r²SCAN gives Ti₂₉N₃₁ (P-1) a modulus of elasticity in shear of 196 GPa and an E-modulus of 478 GPa. HSE06 predicts that Pb5Ta4O15 (P-3c1) has a theoretical bandgap energy of 3.94 eV. r2SCAN+U gives Ba₇ZnFe₈As₁₆O₄₄ (Pm) a modulus of elasticity in shear of 32 GPa and an E-modulus of 83 GPa. r²SCAN gives Nb₃Pd₂Pt₅Au₂ (Cm) a V/N of 16.0 A^3/atom. r²SCAN predicts that Sc2NSe (R-3m) has a modulus of elasticity in shear of 94 GPa and an E-modulus of 228 GPa. PBEsol predicts that BaZr₄Re₃Bi (P4/nmm) has a modulus of elasticity in shear of 37 GPa and an E-modulus of 95 GPa. r2SCAN+rVV10 gives Cu₂MgGeTe₄ (I-42m) an enthalpy of formation of -0.31 eV per atom. HSE06 gives Cu₄Si₄As₄SeS₃ (Pm) (non-spin-polarized) a theoretical bandgap energy of 1.21 eV. PBEsol+U+V gives Li₂SnV₂O₆ (Pnma) (element: V) a mean U_LR of 5.99 eV, an average metal–ligand intersite Hubbard V from linear response of 1.05 eV and a PBEsol+U+V d-orbital weight at the VBM of 46 %. r²SCAN gives a dilute Cu solute in CoNi (Pmma) an enthalpy of dissolution per Cu atom of 0.48 eV, an enthalpy of solution of Cu at saturation of 0.48 eV, a relaxation volume of the Cu solute of 1.1 Å^3 and an enthalpy of solution at saturation relative to that from the pure element of 0.00 eV. r²SCAN predicts that Rb2LiVO4 (Cmc21) has a bulk modulus of 38 GPa. r²SCAN predicts that YBeAlO₄ (Pnma) has a V/N of 10.4 A^3/atom.